Computed values

ordered BaEuIn0.5Ga1.5Al2 (space group I4mm, No. 107) by LDA+U+SOC -> density of states within about 0.4 eV of the Fermi level 0.393 states/eV per atom, largest spin moment on one atom 6.720 μB, largest orbital moment on one atom, in size 0.028 μB
GdCo3B2 (space group P6/mmm, No. 191) by WC -> density of states within about 0.4 eV of the Fermi level 0.630 states/eV per atom, spin polarisation near the Fermi level 4.61 %, largest spin moment on one atom 6.925 μB
La6As2SbBiP2 (space group C2/m, No. 12) by GGA-PBEsol -> density of states within about 0.4 eV of the Fermi level 0.186 states/eV per atom, shear modulus (Hill average) 37.62 GPa, Young's modulus (Hill average) 94.76 GPa, highest zone-centre vibration of the computed cell 226.1 cm⁻¹, energy of mixing from La6As2SbBi3 and La6As2SbP3 in the C2/m structure 37.19 meV/atom, Poisson's ratio (Hill average) 0.260
TaTiMo10 (space group P-1, No. 2) by r²SCAN -> density of states within about 0.4 eV of the Fermi level 0.511 states/eV per atom